Calculated properties

Within PBEsol on rescaled r2SCAN geometries, a free-standing 1.04 nm thick (0001) film of Pt2Al3 [P-3m1] (10 atomic layers, both faces Al-terminated and cut 0.97 Å above the next Pt layer, 300 K, current along [1-100]) (remark: not checked against measurements) is found to have a width-normalized ballistic conductance at ΔE_F = -0.2 eV of 6.96 G₀/nm, a width-normalized ballistic conductance at ΔE_F = -0.1 eV of 6.52 G₀/nm, a width-normalized ballistic conductance at ΔE_F = +0.1 eV of 5.45 G₀/nm and a width-normalized ballistic conductance at ΔE_F = +0.2 eV of 5.22 G₀/nm.